Calculated properties

Formula, Symmetry, System, Method, Remark, Result
MoTa2W3, P2/m, -, GGA-PBEsol, -, DOS within ~0.2 eV of EF 0.466 states/eV per atom; polycrystalline shear modulus in the Voigt-Reuss-Hill approximation 117.6 GPa; E_VRH 309.2 GPa; isotropically averaged Drude plasma energy 7.011 eV; ρ0λ averaged over transport directions 8.780 10⁻¹⁶ Ω m²; Poisson's ratio νH in the Hill approximation 0.315
ZrIr2Zn, Fm-3m, -, HSEsol, -, DOS within ~0.2 eV of EF 0.054 states/eV per atom
PbGe7, Pmm2, -, r²SCAN, -, DOS within ~0.2 eV of EF 0.042 states/eV per atom
AuPd, P-6m2, constrained to the PtPd lattice, HSE06, -, DOS within ~0.2 eV of EF 0.339 states/eV per atom; ⟨vF⟩ 10.07 10⁵ m/s
Sr2Rh, Fm-3m, -, HSE06, -, DOS within ~0.2 eV of EF 0.793 states/eV per atom; ⟨vF⟩ 4.227 10⁵ m/s
Ta2CN, Cmc21, -, OFR2, -, DOS within ~0.2 eV of EF 0.527 states/eV per atom
Mn2FeGa, F-43m, -, HSE06, -, DOS within ~0.2 eV of EF 0.365 states/eV per atom; spin polarization P close to the Fermi level -40.48 %; largest single-site spin moment (m_max) 4.357 Bohr magnetons
antiperovskite SnY3C, -, -, HSE06, -, DOS within ~0.2 eV of EF 0.412 states/eV per atom
Ta3InC, Cmcm, -, OFR2, -, DOS within ~0.2 eV of EF 0.396 states/eV per atom
Nb2RuMo, C2/m, -, HSE06, -, DOS within ~0.2 eV of EF 0.561 states/eV per atom; ⟨vF⟩ 6.508 10⁵ m/s
Lu2RuNi3, R-3m, -2.4% biaxial strain in the (10-10) plane, r²SCAN, -, DOS within ~0.2 eV of EF 0.876 states/eV per atom; strain energy 12.84 meV per atom; avg. in-plane stress (+ = tension) -6.091 GPa
HfSnS2Se2, Cm, -, rVV10, -, DOS within ~0.2 eV of EF 0.226 states/eV per atom; polycrystalline shear modulus in the Voigt-Reuss-Hill approximation 15.31 GPa; E_VRH 39.43 GPa; Poisson's ratio νH in the Hill approximation 0.288
TaAgAl, I4mm, constrained to the TaPtAl lattice, r²SCAN+D3(BJ), -, DOS within ~0.2 eV of EF 0.425 states/eV per atom; ⟨vF⟩ 4.720 10⁵ m/s; isotropically averaged Drude plasma energy 4.306 eV; free-carrier plasma energy in the ab plane 4.885 eV; ωp ∥ c 2.810 eV; ρ0λ averaged over transport directions 13.98 10⁻¹⁶ Ω m²
CaAg3B, P-6m2, -, vdW-DF-C09, -, DOS within ~0.2 eV of EF 0.410 states/eV per atom
MgZrIrNi, F-43m, -, r²SCAN+SOC, -, DOS within ~0.2 eV of EF 0.607 states/eV per atom
Ta3Zn, Pm-3n, -, HSEsol, -, DOS within ~0.2 eV of EF 0.800 states/eV per atom
TiNb5, Cmmm, at 7.5 GPa, HLE17, -, DOS within ~0.2 eV of EF 1.639 states/eV per atom
Pt2GaSi, P4/mmm, -, r²SCAN, -, DOS within ~0.2 eV of EF 0.300 states/eV per atom; ⟨vF⟩ 8.568 10⁵ m/s; isotropically averaged Drude plasma energy 6.733 eV; free-carrier plasma energy in the ab plane 6.949 eV; ωp ∥ c 6.277 eV; ρ0λ averaged over transport directions 10.27 10⁻¹⁶ Ω m²
Ba2MgAl7, P-4m2, -, revTPSS, doubtful, DOS within ~0.2 eV of EF 0.280 states/eV per atom
HgPb3S3Se, Pmmm, -, HSEsol, -, DOS within ~0.2 eV of EF 0.035 states/eV per atom
Ti5Pb, Cmmm, -, GGA-PBEsol, -, DOS within ~0.2 eV of EF 1.266 states/eV per atom
LuCo2Ge2, I4/mmm, uniaxial [001] strain of -3%, LDA, -, DOS within ~0.2 eV of EF 0.724 states/eV per atom; strain energy 6.811 meV per atom; stress along the uniaxial loading direction (positive for tension) -4.771 GPa
SrGa2Al4, Cmmm, -, r²SCAN+SOC, -, DOS within ~0.2 eV of EF 0.442 states/eV per atom
Ge3Si2C, I-4m2, at 5 GPa, BEEF-vdW, -, DOS within ~0.2 eV of EF 0.030 states/eV per atom
Mo6RuCo, Pm-3, -, HSE06, -, DOS within ~0.2 eV of EF 0.569 states/eV per atom; spin polarization P close to the Fermi level 3.13 %; largest single-site spin moment (m_max) 2.258 Bohr magnetons
Zr4Si2CN, P-3m1, "biaxial ε∥ = -0.75%, (0001) plane", MS0, -, DOS within ~0.2 eV of EF 0.330 states/eV per atom; strain energy 1.616 meV per atom; avg. in-plane stress (+ = tension) -2.029 GPa
CaAu2GaGe, I4mm, on the lattice of CaRh2GaGe, optB86b-vdW, -, DOS within ~0.2 eV of EF 0.407 states/eV per atom
TaW3Ni2, Fmm2, -, PBEsol+SOC, -, DOS within ~0.2 eV of EF 0.934 states/eV per atom
Sc2AsTe, P63/mmc, -, LDA, -, DOS within ~0.2 eV of EF 0.509 states/eV per atom
1T-SiTe2, P-3m1, +1% uniaxial strain along [11-20], HSE06+D3(BJ), doubtful, DOS within ~0.2 eV of EF 0.309 states/eV per atom
Ta3Ir2NiZnAl2, Amm2, -, MS-B86bl, doubtful: the cell isn't fully relaxed, DOS within ~0.2 eV of EF 0.336 states/eV per atom
Co2NiAl, P4/mmm, uniaxial [110] strain of -2%, HSE03, -, DOS within ~0.2 eV of EF 0.311 states/eV per atom; spin polarization P close to the Fermi level -1.69 %; largest single-site spin moment (m_max) 1.985 Bohr magnetons; strain energy 5.770 meV per atom; stress along the uniaxial loading direction (positive for tension) -7.961 GPa